First-principles data

Task: estimate the HISS result for an O vacancy with added N near the interface of amorphous HfO2 on amorphous InGa3Zn2O8 (1.4 Å into the amorphous InGa3Zn2O8 from interface 1) (remark: one site in one model; includes a wider rearrangement of the stack; a lower state of another sort isn't counted; a lower structure may be missing; the passivant doesn't stay bonded at the defect; its depth differs with its charge; not checked against measurements).
Answer: binding energy Eb referenced to an isolated N atom, positive for a bound state, for the Fermi level at the valence band maximum of amorphous InGa3Zn2O8 11.50 eV and energy released on binding a free N atom, with the Fermi level at mid-gap of amorphous InGa3Zn2O8 5.78 eV

Q: What does r2SCAN meta-GGA give for O vacancy with added N near the amorphous Al2O3/amorphous InGa3Zn2O8 interface (d_int = 5.2 Å (in a-Al2O3, from interface #1)) (remark: one site in one model; a lower structure may be missing; the defect moves or rebonds away from this site; includes a wider rearrangement of the stack; not checked against measurements)?
A: The binding energy Eb referenced to an isolated N atom, positive for a bound state, for the Fermi level at the valence band maximum of amorphous InGa3Zn2O8 is 3.50 eV.

Q: What does HISS give for an O vacancy with added N near the interface of amorphous Al2O3 on monolayer MoS2 (d_int = 1.5 Å (in a-Al2O3, from interface #1)) (remark: one site in one model; not checked against measurements)?
A: The binding energy Eb referenced to an isolated N atom, positive for a bound state, with the defect charge unchanged at 0 is 5.82 eV.

Task: estimate the r2SCAN meta-GGA result for O vacancy with added N near the amorphous HfO2/amorphous In3GaZn2O8 interface (d_int = 6.4 Å (in a-In3GaZn2O8, from interface #1)) (remark: one site in one model; a lower structure may be missing; the defect moves or rebonds away from this site; includes a wider rearrangement of the stack; its depth differs with its charge; not checked against measurements).
Answer: binding energy Eb referenced to an isolated N atom, positive for a bound state, for the Fermi level at the valence band maximum of amorphous In3GaZn2O8 2.74 eV